## ordered Ge0.5Si0.5O2 (Cmmm)
WC results
calculated lowest direct bandgap: 3.142 eV